| crystal | space group | case | theory | remark | result |
|---|---|---|---|---|---|
| alpha-quartz SiO2 | P3221 | interstitial K, net spin 1 μB at charge 0 and 0 μB at charge -1, in a metastable form at charge -1 | DD-r²SCAN | one charge is never the lowest (negative U); such barriers missed their lab check, and real ones can be far lower | classical capture barrier from the configuration-coordinate curves (electron capture at charge 0) 0.01 eV; Marcus capture barrier (electron capture at charge 0) 0.02 eV |
| substitutional nitrogen impurity (N_O) in amorphous InGaZnO4 prepared by melt quenching at 3 K/ps | - | first shell of the O site before the defect is introduced: Ga at 1.87 Å, Zn at 2.06 Å, In at 2.12 Å | DFT (r2SCAN) | a learned potential made the glass; not checked against measurements, and a related check on crystals missed; one site in one model | reaction energy of filling the O vacancy (negative if favourable) (from ½N2, charge 0 when empty and -1 when filled, Fermi level at the conduction band minimum) -0.08 eV; reaction energy of filling the O vacancy (negative if favourable) (from ½N2, charge +2 when empty and -1 when filled, Fermi level at the conduction band minimum) 0.19 eV |